When monoclinic NbTiGeSi₃ (C2) (uniaxial [100] strain of +1%, laterally clamped) is calculated with PBE, the density of states at the Fermi level is 0.252 states/eV per atom.
When Al (under biaxial strain of -3.6% in the (110) plane, other dimensions fixed) is calculated with PBE, the density of states at the Fermi level is 0.376 states/eV per atom, the mean Fermi velocity is 14.37 10⁵ m/s, the energy relative to the unstrained cell is 25.67 meV/atom and the mean in-plane stress, positive in tension is -7.965 GPa.
We ran PBE on orthorhombic ordered Cs₀.₅Rb₀.₅Fe₂As₂ (Cmmm) (under biaxial strain of -3.6% in the (100) plane, other dimensions fixed) and found that its density of states at the Fermi level is 0.790 states/eV per atom, its spin polarisation near the Fermi level is -66.29 %, its largest spin moment on one atom is 0.964 μB, its energy relative to the unstrained cell is 21.29 meV/atom and its mean in-plane stress, positive in tension is -4.891 GPa.
When trigonal GeSnC (P3m1) is calculated with PBE, the density of states at the Fermi level is 0.351 states/eV per atom.
We ran PBEsol on TaNbC (P3m1) (-1.5% biaxial strain in the (11-20) plane) and found that its density of states at the Fermi level is 0.285 states/eV per atom, its energy relative to the unstrained cell is 10.88 meV/atom and its mean in-plane stress, positive in tension is -8.146 GPa.
We ran r²SCAN+rVV10 on MnS (P63/mmc) (at 6 GPa) and found that its density of states at the Fermi level is 0.018 states/eV per atom and its largest spin moment on one atom is 3.960 μB. Experiment gives MnS (α, Fm-3m) at ambient pressure an ordered moment of 5 μB (for Mn, 4.2 K).
We ran LDA (VWN) on MnCo (P4/mmm) (-3% biaxial strain in the (110) plane) and found that its density of states at the Fermi level is 1.352 states/eV per atom, its mean Fermi velocity is 3.135 10⁵ m/s, its spin polarisation near the Fermi level is 10.45 % and its largest spin moment on one atom is 0.518 μB.
When orthorhombic Sn₂CoCu₅ (Pmm2) (at 10 GPa) is calculated with PBEsol, the density of states at the Fermi level is 0.494 states/eV per atom.